DFT results

Within rev-vdW-DF2, bond cleavage in Al(CH3)2Cl* yielding Al(CH3)2* and Cl* on the Al/Ni-terminated (110) facet of NiAl decorated with Ni adatoms at 22.4 nm⁻² (0.94 nm² cell) (remark: this method missed its lab check on clean surfaces' barriers; the surface itself rearranges; the program warned about an electronic state; the layer rearranges into a higher form than its reference, and a lower one may exist) is found to have an activation barrier from the adsorbed reactant of 0.39 eV.
Within optB88-vdW//rev-vdW-DF2, the reaction TiCpCl2* → TiCpCl* + Cl* on Si/Ti-terminated C54-TiSi2(131) (axes a < b < c) (remark: the same calculation in rev-vdW-DF2 missed its lab check) is found to have an activation barrier from the adsorbed reactant of 0.56 eV.
CH3CH2CH2(ads) → CH3CHCH2(ads) + H(ads) on Al/Cu-terminated η2-CuAl(001) in the b < c < a axis setting was studied in optB88-vdW//rev-vdW-DF2 (remark: the same calculation in rev-vdW-DF2 missed its lab check), where its activation barrier from the adsorbed reactant equals 1.10 eV.
Within rev-vdW-DF2, Al(acac)(CH3)2 → Al(CH3)2 + acac, all adsorbed on Mo(111) (acac: acetylacetonate) (remark: this method missed its lab check) is found to have an activation barrier from the adsorbed reactant of 0.55 eV and an energy of the transition state relative to the gas-phase reactant of -2.87 eV.